Computed values

a-As56Te44 by r2SCAN+D3 (remark: a learned potential made the glass) => formation energy per atom 0.118 eV atom⁻¹
a-As19Ge11S50.4Se19.6 by r2SCAN+D3 (remark: a learned potential made the glass) => formation energy per atom -0.105 eV atom⁻¹
amorphous Si68Al26Sc6 oxynitride with 35% N by r2SCAN meta-GGA (remark: a learned potential made the glass) => formation energy per atom -2.272 eV atom⁻¹
a-Al0.67Sc0.24Si0.09O1.545 by r2SCAN meta-GGA (remark: a learned potential made the glass) => formation energy per atom -3.231 eV atom⁻¹
a-Al0.58Si0.42O1.71 by r2SCAN meta-GGA (remark: a learned potential made the glass) => formation energy per atom -3.004 eV atom⁻¹
amorphous Ge36Sb5Te40.7Se18.3 by r2SCAN+D3 (remark: a learned potential made the glass) => formation energy per atom -0.026 eV atom⁻¹
amorphous As28S72 by r2SCAN+D3 (remark: a learned potential made the glass) => formation energy per atom -0.020 eV atom⁻¹
a-As32Ge22Se38.2Te7.8 by r2SCAN+D3 (remark: a learned potential made the glass) => formation energy per atom -0.039 eV atom⁻¹
a-Si0.42Sr0.34Al0.24O1.54 by r2SCAN meta-GGA (remark: a learned potential made the glass) => formation energy per atom -3.131 eV atom⁻¹
a-Ga15Ge17S68 by r2SCAN+D3 (remark: a learned potential made the glass) => formation energy per atom -0.360 eV atom⁻¹
a-Ge18S60Sb22 by r2SCAN+D3 (remark: a learned potential made the glass) => formation energy per atom -0.238 eV atom⁻¹
a-As44Ge11Te45 by r2SCAN+D3 (remark: a learned potential made the glass) => formation energy per atom 0.098 eV atom⁻¹
amorphous Si80Sr14Ti6 oxide by r2SCAN meta-GGA (remark: a learned potential made the glass) => formation energy per atom -2.994 eV atom⁻¹
amorphous Sr47Si26Al20Y7 oxide by r2SCAN meta-GGA (remark: a learned potential made the glass) => formation energy per atom -3.208 eV atom⁻¹
amorphous Y43Al35Si12La10 oxide by r2SCAN meta-GGA (remark: a learned potential made the glass) => formation energy per atom -3.454 eV atom⁻¹
amorphous Si16Ga7Se63.9S13.1 by r2SCAN+D3 (remark: a learned potential made the glass) => formation energy per atom -0.288 eV atom⁻¹